Calculated properties

When Re (0001) bonded to TaN (001) (rock salt type) is calculated with r2SCAN+rVV10, the contact angle θ is 80.5 ° and the metal–substrate distance is 2.25 Å.
We ran r2SCAN+rVV10 on Pt(111) on LaGaO3(120) (orthorhombic perovskite structure) (remark: this method failed a lab check: a work of adhesion's change between two substrates) and found that its contact angle θ is 109 °.